- La2Co17 (R-3m): PET-OMat-S (machine-learned potential) bulk modulus 124 GPa
- ZnGeTe2 (P4/mmm): PET-OMAD-S (machine-learned potential) bulk modulus 58 GPa
- RbKNaSb (P63mc): r²SCAN bulk modulus 15 GPa
- KLuFeCl6 (P312): SevenNet-l3i5 (machine-learned potential) bulk modulus 19 GPa
- Cd2Pt6Si (C2/m): GGA-PBEsol bulk modulus 188 GPa
- ZnSiO3 (R3c): rigid-ion Morse (force field) bulk modulus 190 GPa [experiment: ZnSiO3 (high-pressure P21/c clinopyroxene): bulk modulus 68 GPa (high-pressure phase, K0 referred to zero pressure)]
- ZrRhPdPt (Pmmm): PET-OMat-S (machine-learned potential) bulk modulus 195 GPa
- AlZrSc5Sn (Amm2): MACE-MPA-0 (machine-learned potential) bulk modulus 68 GPa
- LaEuTi2O6 (P4/mmm): PET-OMat-S (machine-learned potential) bulk modulus 175 GPa
- GaAsS4 (I-4), on the lattice of InAsS4: r²SCAN bulk modulus 15 GPa
- Hf4Mn2Fe3Co3 (C2/m): GGA-PBEsol bulk modulus 170 GPa
- Ru2Rh4Ni5 (P-1): MACE-MPA-0 (machine-learned potential) bulk modulus 239 GPa
- Zr4NbC4 (I4/m): HSE bulk modulus 205 GPa
- SrCaRu2O6 (C2/m): SevenNet-0 (machine-learned potential) bulk modulus 137 GPa
- Sc2PdAg (Fm-3m): GGA-PBEsol bulk modulus 108 GPa
- NbCu2Al (P4/mmm): r²SCAN bulk modulus 159 GPa
- ordered AlAs0.75Sb0.25 (I-42m): GGA-PBEsol bulk modulus 66 GPa
- ordered ZrSe1.2Te0.8 (P-3m1): r²SCAN+rVV10 bulk modulus 31 GPa
- MgPtO3 (P6_322): GGA-PBEsol bulk modulus 118 GPa
- LiSr2AgP2 (P-6m2): SevenNet-0 (machine-learned potential) bulk modulus 50 GPa
- TiMoCN (R3m): PET-MAD-S 1.6 (machine-learned potential) bulk modulus 277 GPa
- PtRu8 (I4/mmm): MACE-MPA-0 (machine-learned potential) bulk modulus 313 GPa
- Ti6Ga2Se (Fm-3m): GGA-PBEsol bulk modulus 113 GPa
- In2AsPO6 (R3m): MACE-MPA-0+D3(BJ) (machine-learned potential) bulk modulus 79 GPa
- BaSrZn4O6 (C2/m): rigid-ion Morse (force field) (remark: doubtful: it relaxed to a cell whose proportions differ from the given one's by over 8%) bulk modulus 65 GPa
- YSc4GaN6 (P3m1), same cell size and shape as YSc4InN6: r²SCAN bulk modulus 168 GPa
- SrCuMnGe2 (I-4m2): r²SCAN bulk modulus 72 GPa
- Mn2V3Pt2Ni3 (P4/mmm): PET-OMat-S (machine-learned potential) bulk modulus 182 GPa
- BaNi3Si (P4/nmm): SevenNet-0 (machine-learned potential) bulk modulus 90 GPa
- Li3Mg (Fm-3m), same cell size and shape as Li3Tl: GGA-PBEsol bulk modulus 28 GPa
- ScAuIn (P-62m): SevenNet-0 (machine-learned potential) bulk modulus 84 GPa
- Cd3Zn2Se3Te2 (Cm): PET-OMat-S (machine-learned potential) bulk modulus 43 GPa